Crystal & Symmetry & System & Functional & Remark & Defect formation energy [eV] \\
\hline
ZrTi₃V₂Si₆ & No. 6 & neutral Zr-on-Ti antisite (next to 8 Si, 2 Ti and 2 Zr), 24-atom supercell, referenced to the pure elements & r2SCAN+SOC & doubtful: it includes the strain energy of another functional's geometry & 0.16 \\
Al4P3As & Amm2 & neutral P-on-Al antisite (site 1 of 5), 32-atom cell, from the pure elements & r²SCAN & - & 3.47 \\